Q: What does r2SCAN+rVV10 give for tetragonal MoCu₂Zn₆Sn₇As₁₆ (space group #81)?
A: The shear modulus G is 24 GPa and the elastic modulus (E) is 65 GPa.

Task: estimate the r2SCAN meta-GGA result for NbRe5N3 (space group P63mc).
Answer: shear modulus G 222 GPa and elastic modulus (E) 560 GPa

Task: estimate the r2SCAN+rVV10 result for tetragonal Nd₂CoNiSi₂ (space group #115).
Answer: shear modulus G 47 GPa and elastic modulus (E) 118 GPa

Task: estimate the r2SCAN meta-GGA result for Pt2TlIn (space group Pmmn).
Answer: shear modulus G 31 GPa and elastic modulus (E) 85 GPa

Task: estimate the r2SCAN meta-GGA result for BeSiN2 (space group Pmc21).
Answer: shear modulus G 189 GPa and elastic modulus (E) 451 GPa

Task: estimate the r2SCAN meta-GGA result for monoclinic Pd₅Tl₃ (space group #15).
Answer: shear modulus G 33 GPa and elastic modulus (E) 90 GPa

Task: estimate the r2SCAN meta-GGA result for cubic Na₃NbO₄ (space group #217).
Answer: shear modulus G 52 GPa and elastic modulus (E) 126 GPa

Q: What does r2SCAN+U give for perovskite CaFeO₃ (space group #62)?
A: The shear modulus G is 86 GPa and the elastic modulus (E) is 221 GPa.

Q: What does r2SCAN+rVV10 give for cubic RuPdAs₆ (space group #201)?
A: The shear modulus G is 78 GPa and the elastic modulus (E) is 193 GPa.

Q: What does r2SCAN+rVV10 give for rhombohedral Bi₃InTe₆ (space group #160)?
A: The shear modulus G is 10 GPa and the elastic modulus (E) is 27 GPa.

Task: estimate the r2SCAN meta-GGA result for orthorhombic CaZr(PO₄)₂ (space group #62).
Answer: shear modulus G 45 GPa and elastic modulus (E) 114 GPa

Q: What does r2SCAN+rVV10 give for tetragonal BaScSbS (space group #129)?
A: The shear modulus G is 30 GPa and the elastic modulus (E) is 76 GPa.